Computed values

Formula & Space group & Theory & ⟨d⟩ from the Ta site to its 8 NNs [Å] \\
\hline
ordered Nb$_{0.4}$Ta$_{0.6}$ & #12 & DFT (r2SCAN) & 2.868 \\